DFT results

L10 MnPd [P4/mmm], neutral Mn vacancy, Mn-rich by r2SCAN meta-GGA -> formation enthalpy 1.51 eV
hexagonal V₅Si₃, neutral v_V defect, 4d site at (1/3, 2/3, 0), V-rich limit by r2SCAN meta-GGA -> formation enthalpy 2.31 eV